Calculated properties

Within DFT (r2SCAN), the (011) surface of KCuHfS3 (Cmcm) is found to have a surface energy of 0.49 J/m².